Relaxed structures from a DFT study of one impact of a neutral 25 eV Ar atom on TiN(111), with a full layer of NH in the places of the next N; incident along the normal, on a line that passes 1.44 Å from H 1.0 Å above the top and 1.54 Å from H 1.0 Å above the top

They can include metastable forms, forms that only their symmetry keeps from distorting, and reference structures, such as a clean host or a free molecule. Many lattices were held, and may come from another functional. Learned potentials proposed many of the starting structures, and made any amorphous part.

A slab (21 H, 84 N, 21 O and 84 Ti atoms), relaxed in r2SCAN with the first 63 atoms held:
210
Lattice="12.9344 -4.4806 0 10.3475 8.9612 0 0 0 24.4" pbc="T T F"
O 12.072 -2.987 2
O 4.311 -1.494 2
O 9.485 -1.493 2
O 14.659 -1.493 2
O 1.725 0 2
O 6.898 0 2
O 12.072 0 2
O 17.246 0 2
O 4.311 1.493 2
O 9.485 1.493 2
O 14.659 1.494 2
O 6.898 2.987 2
O 12.072 2.987 2
O 17.246 2.987 2
O 9.485 4.481 2
O 14.659 4.481 2
O 19.833 4.481 2
O 6.898 5.974 2
O 12.072 5.974 2
O 17.246 5.974 2
O 9.485 7.468 2
Ti 8.623 -2.987 2.95
Ti 13.797 -2.987 2.95
Ti 6.036 -1.493 2.95
Ti 11.21 -1.493 2.95
Ti 3.449 0 2.95
Ti 8.623 0 2.95
Ti 13.797 0 2.95
Ti 6.036 1.493 2.95
Ti 11.21 1.494 2.95
Ti 16.384 1.493 2.95
Ti 3.449 2.987 2.95
Ti 8.623 2.987 2.95
Ti 13.797 2.987 2.95
Ti 18.97 2.987 2.95
Ti 6.036 4.481 2.95
Ti 11.21 4.481 2.95
Ti 16.384 4.481 2.95
Ti 21.557 4.481 2.95
Ti 8.623 5.974 2.95
Ti 13.797 5.974 2.95
Ti 11.21 7.468 2.95
N 10.347 -2.987 4.169
N 7.761 -1.493 4.169
N 12.934 -1.493 4.169
N 0 0 4.169
N 5.174 0 4.169
N 10.347 0 4.169
N 15.521 0 4.169
N 2.587 1.493 4.169
N 7.761 1.493 4.169
N 12.934 1.494 4.169
N 18.108 1.493 4.169
N 5.174 2.987 4.169
N 10.347 2.987 4.169
N 15.521 2.987 4.169
N 20.695 2.987 4.169
N 7.761 4.481 4.169
N 12.934 4.481 4.169
N 18.108 4.481 4.169
N 10.347 5.974 4.169
N 15.521 5.974 4.169
N 12.934 7.468 4.169
Ti 12.072 -2.987 5.411
Ti 4.312 -1.493 5.411
Ti 9.485 -1.493 5.411
Ti 14.659 -1.493 5.411
Ti 1.725 0 5.411
Ti 6.899 0 5.411
Ti 12.072 0 5.411
Ti 17.246 0 5.411
Ti 4.312 1.494 5.411
Ti 9.485 1.494 5.411
Ti 14.659 1.494 5.411
Ti 6.899 2.987 5.411
Ti 12.072 2.987 5.411
Ti 17.246 2.987 5.411
Ti 9.485 4.481 5.411
Ti 14.659 4.481 5.411
Ti 19.833 4.481 5.411
Ti 6.899 5.974 5.411
Ti 12.072 5.974 5.411
Ti 17.246 5.974 5.411
Ti 9.485 7.468 5.411
N 8.623 -2.987 6.637
N 13.797 -2.987 6.637
N 6.036 -1.493 6.637
N 11.21 -1.493 6.637
N 3.449 0 6.637
N 8.623 0 6.637
N 13.797 0 6.637
N 6.036 1.494 6.637
N 11.21 1.494 6.637
N 16.384 1.494 6.637
N 3.45 2.988 6.637
N 8.623 2.988 6.637
N 13.797 2.988 6.637
N 18.971 2.988 6.637
N 6.036 4.481 6.637
N 11.21 4.481 6.637
N 16.384 4.481 6.637
N 21.558 4.481 6.637
N 8.623 5.975 6.637
N 13.797 5.975 6.637
N 11.21 7.468 6.637
Ti 10.348 -2.987 7.883
Ti 7.761 -1.493 7.883
Ti 12.935 -1.493 7.883
Ti 0 0 7.883
Ti 5.174 0 7.883
Ti 10.348 0 7.883
Ti 15.521 0 7.883
Ti 2.587 1.494 7.883
Ti 7.761 1.494 7.883
Ti 12.935 1.494 7.883
Ti 18.108 1.494 7.883
Ti 5.174 2.987 7.883
Ti 10.348 2.987 7.883
Ti 15.522 2.987 7.883
Ti 20.695 2.987 7.883
Ti 7.761 4.481 7.883
Ti 12.935 4.481 7.883
Ti 18.108 4.481 7.883
Ti 10.348 5.975 7.883
Ti 15.521 5.975 7.883
Ti 12.935 7.468 7.883
N 12.072 -2.987 9.091
N 4.312 -1.493 9.091
N 9.486 -1.493 9.091
N 14.66 -1.493 9.091
N 1.725 0 9.091
N 6.899 0 9.091
N 12.073 0 9.091
N 17.246 0 9.091
N 4.312 1.494 9.091
N 9.486 1.494 9.091
N 14.659 1.494 9.091
N 6.899 2.987 9.091
N 12.073 2.987 9.091
N 17.246 2.987 9.091
N 9.486 4.481 9.091
N 14.659 4.481 9.091
N 19.833 4.481 9.091
N 6.899 5.974 9.091
N 12.072 5.974 9.091
N 17.246 5.974 9.091
N 9.486 7.468 9.091
Ti 8.624 -2.987 10.332
Ti 13.797 -2.987 10.332
Ti 6.037 -1.493 10.332
Ti 11.211 -1.493 10.332
Ti 3.45 0 10.332
Ti 8.624 0 10.332
Ti 13.797 0 10.332
Ti 6.037 1.494 10.332
Ti 11.211 1.494 10.332
Ti 16.384 1.494 10.332
Ti 3.45 2.987 10.332
Ti 8.624 2.987 10.332
Ti 13.797 2.987 10.332
Ti 18.971 2.987 10.331
Ti 6.037 4.481 10.332
Ti 11.211 4.481 10.332
Ti 16.384 4.481 10.332
Ti 21.558 4.481 10.332
Ti 8.624 5.974 10.332
Ti 13.797 5.974 10.332
Ti 11.211 7.468 10.332
N 10.348 -2.987 11.401
N 7.762 -1.493 11.401
N 12.935 -1.493 11.401
N 0.001 0 11.401
N 5.175 0 11.401
N 10.348 0 11.401
N 15.522 0 11.401
N 2.588 1.494 11.401
N 7.762 1.494 11.401
N 12.935 1.494 11.401
N 18.109 1.494 11.401
N 5.175 2.987 11.401
N 10.349 2.987 11.401
N 15.522 2.987 11.401
N 20.696 2.987 11.401
N 7.762 4.481 11.401
N 12.935 4.481 11.401
N 18.109 4.481 11.401
N 10.349 5.974 11.401
N 15.522 5.974 11.401
N 12.935 7.468 11.401
H 10.348 -2.987 12.42
H 7.761 -1.493 12.42
H 12.935 -1.493 12.42
H 0.001 0 12.42
H 5.175 0 12.42
H 10.348 0 12.42
H 15.522 0 12.42
H 2.588 1.494 12.42
H 7.761 1.494 12.42
H 12.935 1.494 12.42
H 18.109 1.494 12.42
H 5.174 2.987 12.42
H 10.348 2.987 12.42
H 15.522 2.987 12.42
H 20.696 2.987 12.42
H 7.761 4.481 12.42
H 12.935 4.481 12.42
H 18.109 4.481 12.42
H 10.348 5.975 12.42
H 15.522 5.975 12.42
H 12.935 7.468 12.42
